alpha-quartz SiO2 (space group P3221), P on O's site, charge -1, C1 symmetry, atom: the defect's P, with 2 Si as neighbours / r2SCAN / Si-P-Si angle 106 degrees
Ta on B's site in free-standing monolayer h-BN / r²SCAN+rVV10 (remark: such values missed their lab check) / charge-state transition level (+2/+1) referenced to the VBM -1.79 eV / CTL (+2/+1) w.r.t. vacuum -7.84 eV / charge-state transition level (+1/0) referenced to the VBM 1.95 eV / CTL (+1/0) w.r.t. vacuum -4.09 eV / acceptor ionization energy (0/−1) 4.54 eV / CTL (0/-1) w.r.t. vacuum -1.50 eV
vacant O site near the interface of orthorhombic-phase Hf0.5Zr0.5O2(100) on amorphous SiO2, 5.0 Å into the amorphous SiO2 from interface 1, total charge 0, reaction: Si-Si + H2O → Si-OH + H-Si / RPBE + transition-state theory with a kT/h prefactor (remark: one path at one site in one model; may include a change elsewhere in the stack; the products have a lower arrangement; not checked against measurements) / log10 of the ZPE-corrected reverse rate constant in s⁻¹ at 125 °C -16.2 / log10 of the ZPE-corrected reverse rate constant in s⁻¹ at 400 °C -4.1
ring-closed C(CH(CH3)2)CH2CH2C(CH3)CHCH adsorbed on ruthenium (10-15) / rev-vdW-DF2 / shortest C–Ru bond length between adsorbate and surface 2.18 angstrom / shortest H–Ru bond length between adsorbate and surface 1.95 angstrom / maximum C-C bond length within the adsorbate 1.54 angstrom
O vacancy at the 180° domain boundary on the (010) plane in polar Pca2₁ Hf0.5Zr0.5O2, for a defect in the +2 charge state on the 3-fold oxygen site at (0.25, 0.75, 0.25) of the nonpolar parent cell, one per 53 Å² of wall, cation layers alternating along c, tetragonal distortion inverted, polar layers in registry, Pbca-like wall advancing as O moves through the cation plane / LDA on r²SCAN+rVV10 geometries (remark: not checked against measurements; uncorrected for its images' field, which can attract the wall) / E_a for the wall step through the defect, easier direction 0.972 eV / E_a for the wall step through the defect, harder direction 1.102 eV / ΔE_barrier for the DW to pass the defect, overall, easier direction 1.141 eV / overall energy barrier for the domain wall to pass the defect, harder direction 1.142 eV
zinc-blende InP (space group F-43m), C on In's site, neutral, 1 unpaired electron, C relaxed off the site / r2SCAN / on-site IFC of C (softest axis) 3.8 eV/Å² / on-site IFC of C (intermediate axis) 17.4 eV/Å² / on-site force constant of C along the stiffest direction 17.4 eV/Å²
Ca-Si co-doped h-BN-like AlN (8.33% Ca, 8.33% Si of cation sites), constrained to be planar, epitaxially strained to the (0001) plane of the wurtzite phase at -2% biaxial strain, single Al40Ca4Si4N48 SQS / LDA (remark: the same calculation in HSE06 missed its lab check) / calculated band gap E_g (counting any defect levels) 3.08 eV
dinickel silicide (Ni2Si) (space group Pnma, no. 62), off-center substitutional F at the Ni site, 4c nickel site, first neighbor a silicon atom 2.29 Å away / PBEsol + defect scattering theory (remark: not checked against measurements) / direction-averaged residual resistivity per atomic percent in the dilute limit 24.3 μΩ cm per at.%
near-interfacial V_O in model 2 of an amorphous SiO2/InGaZnO4 bilayer, both layers amorphous, in the amorphous SiO2, 1.7 Å away from interface 1 / r2SCAN (remark: one site in one model; shallow levels aren't counted; includes a wider rearrangement of the stack) / stable charge state at the VBM of amorphous InGaZnO4 2 e / charge state of lowest formation energy at the conduction band minimum of amorphous InGaZnO4 0.00 e
disilicon dinitride oxide (Si2ON2) (space group Cmc21, no. 36), carbon at the nitrogen position (CN) / G0W0@r²SCAN + r²SCAN relaxation energies (remark: the host's gap may be too narrow; not converged with the cell's size; not checked against measurements) / acceptor ionization energy (0/−1) 3.30 eV
splitting of chemisorbed MoCl5 into adsorbed MoCl4 and a chlorine adatom on Si-terminated Mo3Si(110) / harmonic transition-state theory on RPBE//rev-vdW-DF2 (remark: the saddle has no imaginary mode on a rigid slab; it probably has a faster way to split) / log10 of the forward rate coefficient in s⁻¹ at 200 °C 10.0 / log10 of the forward rate coefficient in s⁻¹ at 300 °C 10.5 / log10 of the forward rate coefficient in s⁻¹ at 400 °C 10.8 / log10 of the site-normalized backward rate constant in s⁻¹ at unit coverages, 300 °C 7.4 / log10 of the reaction probability per incident gas molecule at 300 °C 0.0
amorphous In-Ga-Zn oxide (In:Ga:Zn = 1:4:1), O atom (bonded to 2 Ga and 1 Zn; 3.31 Å from the defect) at an O vacancy holding two H (charge +2; as one H on metal and a hydroxyl; the missing O was bonded to 3 Ga; nearest metals Ga at 1.8 Å, Ga at 2.4 Å, Ga at 2.8 Å, Ga at 2.9 Å and Ga at 3.1 Å) / HSE06 on r²SCAN geometries (remark: such values missed their lab check; a learned potential made the glass) / ¹⁷O quadrupole coupling C_Q (eQV_zz/h) 4.78 MHz